Simulation summary

formula, system, functional, adsorption working capacity [mmol/g]
CAN-structured SiO2 molecular sieve under 4 bar at 385 K, "CF4/N2 mixture with 10% CF4, desorption pressure 0.02 bar", VASP (rev-vdW-DF2), 0.327